InCu5 [P-3m1] was studied in DFT-r2SCAN, where its density of states within about 0.2 eV of the Fermi level equals 0.268 states/eV per atom. Within DFT (LDA), HfRhIn5 [P4/mmm] (at 2 GPa) is found to have a density of states within about 0.2 eV of the Fermi level of 0.401 states/eV per atom. Within PBEsol+SOC, Co3 Rh1 Ti4 [P4/mmm] (lattice fixed to that of Sc$_{4}$RhCo$_{3}$) is found to have a density of states within about 0.2 eV of the Fermi level of 1.155 states/eV per atom, a largest spin moment on one atom of 1.185 μB and a largest orbital moment on one atom, in size of 0.054 μB. Nb3 Sn2 [P4/mbm] was studied in DFT-PBEsol, where its density of states within about 0.2 eV of the Fermi level equals 0.763 states/eV per atom. Al5 Co1 [P4/mmm] was studied in DFT-r2SCAN, where its density of states within about 0.2 eV of the Fermi level equals 0.372 states/eV per atom, its shear modulus (Hill average) equals 65.55 GPa, its Young's modulus (Hill average) equals 164.8 GPa, its elastic constant C11 equals 254.9 GPa, its elastic constant C12 equals 43.24 GPa and its elastic constant C13 equals 59.39 GPa. Within DFT (LDA), Au1 Mg4 Pt1 Rh2 [R$\bar{3}$m] is found to have a density of states within about 0.2 eV of the Fermi level of 0.185 states/eV per atom. Within HISS, PdPtSi2 [Pmc21] is found to have a density of states within about 0.2 eV of the Fermi level of 0.216 states/eV per atom. Ga4 Pd2 Sc1 [R$\bar{3}$m] (+2% strain along the [11$\bar{2}$0] axis, no transverse cell relaxation) was studied in DFT-r2SCAN, where its density of states within about 0.2 eV of the Fermi level equals 0.324 states/eV per atom, its energy relative to the unstrained cell equals 3.635 meV/atom and its uniaxial stress, positive in tension equals 3.373 GPa.